Calculated properties

We ran DFT-PBEsol on interstitial O at the Si-terminated CoSi2(111)/Si-terminated 3C-SiC(111) coincidence interface (one solute per 1.10 nm² of interface, lattice-matched at 9:13 surface cells with a 13.9° twist, mismatch strain of 1.5% and 1.5% taken up by SiC) (remark: not checked against measurements; an idealized interface, with no sites tried inside the SiC) and found that its ΔE_seg for the preferred segregation site, vs an interstitial site in bulk CoSi2 (<0 = bound) is -1.71 eV.
When interstitial Zn in zinc-blende GaSb (F-43m) is calculated with DD-RSH-CAM (remark: an unsure finite-size correction; a lower state may be missing; spin-orbit coupling matters here, and is left out; this method missed its lab check), the E(0/1+) - E_VBM is 0.48 eV and the E_CBM - E(0/1+) is 0.53 eV.
When rock salt Al0.75Sc0.25N with La on 4.17% of the cation sites (stress-free, one quasi-random Al34Sc12La2N48 cell) is calculated with r2SCAN+rVV10 (remark: not checked against measurements), the lattice constant a is 4.248 Å.
When an O vacancy near the interface of amorphous SiO2 on amorphous InGaZnO4 (model 2) (3.4 Å into the amorphous InGaZnO4 from interface 2, total charge 0, reaction: the O vacancy + H2 → 2 H on its cations) is calculated with r2SCAN+rVV10 (remark: one path at one site in one model; not checked against measurements), the initial-state energy on the reaction path, measured from the bare neutral site and isolated H2 is 0.48 eV, the transition-state energy, E_TS, with the bare neutral site and H2 in the gas phase as the energy zero is 1.04 eV and the final-state energy on the reaction path, measured from the unreacted neutral site and isolated H2 is 0.19 eV.
We ran DFT (r2SCAN) on W_{In}–Mg_{Zn} in GaInO4Zn (P2/m) (row-ordered Ga/Zn, charge state +3, at the In site coordinated by 6 O (2.15–2.21 Å)) (remark: such values missed their lab check) and found that its defect-induced change in the 1s binding energy of one oxygen atom 0.8 Å from the center of the defect (initial-state model, relative to the perfect crystal) is 1.72 eV, its defect-induced change in the 1s binding energy of one oxygen atom 2.1 Å from the center of the defect (initial-state model, relative to the perfect crystal) is 0.57 eV, its initial-state O 1s BE shift vs. pristine bulk (one atom at 2.4 Å from the defect center, lower-valued of 2 distinct environments there) is 1.20 eV, its O 1s BE shift vs. defect-free bulk in the initial-state approximation (single atom 2.4 Å from the defect centre, higher-valued of 2 environments at this distance) is 1.42 eV, its defect-induced change in the 1s binding energy of one oxygen atom 2.9 Å from the center of the defect (initial-state model, relative to the perfect crystal) is 0.51 eV and its initial-state O 1s BE shift vs. pristine bulk (one atom at 3.0 Å from the defect center, lower-valued of 2 distinct environments there) is 1.59 eV.
When the reaction O-H* + Hf(MeCp)2Me(OMe) → O-Hf(MeCp)2(OMe)* + CH4 (Hf(MeCp)2Me(OMe) = methoxo(methyl)bis(methylcyclopentadienyl)hafnium) at a full inhibitor layer of (dimethylamino)trimethylsilane (bound by SiMe3(NMe2) + H* → SiC3H9* + C2H7N; 2.8 per nm²) on OH-terminated amorphous SiO2 (4.1 OH nm⁻²) (1.45 nm² supercell, gas pressure 10 Pa) is calculated with transition-state theory on rev-vdW-DF2//r2SCAN+rVV10 (remark: not checked against measurements; a structure isn't fully relaxed; from a constrained structure, not a true saddle; one patch of a glass that a learned potential made; the final products' energy is unknown; the slab has a lower form; with estimated vibrations), the log10 of the site-normalised net rate (s⁻¹) at 150 °C, parallel reactions not considered is -40.2, the log10 of the site-normalised net rate (s⁻¹) at 250 °C, parallel reactions not considered is -33.3 and the log10 of the site-normalised net rate (s⁻¹) at 350 °C, parallel reactions not considered is -28.5.
We ran hybrid DFT (HSE06) on V_{O} in monoclinic O2Zr (P2_1/c) (charge +1, spin 1/2, on the O site with 3 Zr at a mean 2.09 Å, about C1 symmetry, nucleus: Zr with 6 O at 2.04 to 2.26 Å, with the most spin) (remark: not checked against measurements) and found that its ⁹¹Zr quadrupole coupling constant C_Q is -53.9 MHz and its EFG asymmetry parameter η is 0.51.
We ran transition-state theory on r2SCAN+rVV10 on an individual Mo adatom on Ir(111) at +3% (tensile) in-plane biaxial strain (remark: not checked against measurements; the program warned about an electronic state) and found that its hopping rate per path in the easiest direction at 25 °C is 79 s⁻¹, its hopping rate per path in the easiest direction at 100 °C is 11000 s⁻¹, its hopping rate per path in the easiest direction at 250 °C is 3e+06 s⁻¹ and its hopping rate per path in the easiest direction at 400 °C is 6.9e+07 s⁻¹.
We ran RPBE on r2SCAN+rVV10 geometries on a shorted capacitor of wurtzite Ga0.67Sc0.33N (0001) between Ti-ended TiN(111) electrodes (8 cation planes thick, ordered alloy with zigzag chains of the rarer cation, rock-salt TiN strained to fit the film, single domain) (remark: the same calculation in HSE06 missed its lab check; an interface reacted) and found that its φ_Bn at the interface where P points from the electrode into the film is 1.22 eV, its n-type Schottky barrier with polarisation pointing towards the interface is 0.53 eV, its hole SBH at the interface on the tail side of the polarization vector is 1.92 eV and its Φ_p (P pointing toward the interface) is 2.61 eV.
When interstitial hydrogen near the interface of a pseudomorphic Si0.5Ge0.5 layer on Si(001) (7.4 Å into the Si0.5Ge0.5 from interface 1, bonded to 1 Ge + 1 Si at charge +1, bonded to 1 Si at charge -1, Fermi level at the VBM of Si0.5Ge0.5, against H2 molecules) is calculated with DFT (r2SCAN) (remark: one site in one model; not checked against measurements), the formation energy of the +1 charge state is 1.51 eV, the formation energy of the 0 charge state is 1.76 eV and the formation energy of the -1 charge state is 1.57 eV.
When a Ga atom (bonded to 4 O; 3.74 Å from the defect) at interstitial H (charge +1; as a hydroxyl; nearest metals In at 2.5 Å, In at 2.7 Å, Ga at 3.0 Å, In at 3.2 Å and In at 3.3 Å) in amorphous In-Ga-Zn oxide (In:Ga:Zn = 1:4:1) is calculated with DFT (r2SCAN) (remark: such values missed their lab check; a learned potential made the glass), the gallium-71 quadrupolar coupling C_Q is 24.8 MHz and the EFG asymmetry parameter η is 0.45.
When an N atom (bonded to 5 Ti at 2.05 to 2.17 Å; 3.5 Å from the defect's centre; in the electrode's outer plane) at Al on Hf's site (3.1 Å into the amorphous HfO2 from the electrode's outer plane) in a stack of amorphous HfO2 capacitor with TiN(001) electrodes and 5.2 excess O atoms per nm² is calculated with PBEsol ΔSCF on r2SCAN geometries (remark: atoms' shifts narrowly missed their lab check; one small model of the interface; the stack has a lower, rebuilt form; includes a wider rearrangement of the stack), the N 1s XPS peak position in binding energy (E_F = 0, calibrated to one measured peak) is 396.64 eV, the N 1s XPS chemical shift from the mean line of the electrode interior in the defect-free stack is -0.86 eV, the initial-state part of ΔE_B(N 1s) w.r.t. the mean E_B of interior electrode sites with the defect absent is -0.77 eV and the screening contribution to the N 1s binding-energy shift, referenced to the average inside the electrode of the defect-free stack is -0.09 eV.